DFT results

zinc disulfide (Pa-3, No. 205), partner: Ag(001) by r2SCAN with HSE06's edges => n-SBH for contact with Ag(001) (r2SCAN, VBM and CBM from HSE06) 1.02 eV, Φ_Bp at the Ag(001) contact (r2SCAN, HSE06 band edges) 1.48 eV